Computed values

NiAs-type SnCu; GGA-PBEsol; electronic density of states near the Fermi level (within about 0.4 eV): 0.331 states/eV per atom